{"formula": "trigonal Cd₃PrBi₂", "sg": "P3̄m1", "xc": "MACE-MPA-0 (machine-learned potential)", "lowest optical phonon at the zone centre (negative if imaginary) [cm⁻¹]": 41.63}
{"formula": "monoclinic GeMoSe₃Te", "sg": "Pm", "xc": "LDA", "formation energy [eV/atom]": -0.2}
{"formula": "trigonal SnMo₃S₇Te", "sg": "P3m1", "case": "sheared by +1.5% between the [11̄00] and [0001] axes", "xc": "PET-OMat-S+D3(BJ) (machine-learned potential)", "energy relative to the unstrained cell [meV/atom]": 0.166, "shear stress [GPa]": 0.189}
{"formula": "triclinic Mg₃CdTi₄N₈", "sg": "P1", "xc": "HSE06", "theoretical smallest direct gap [eV]": 3.697}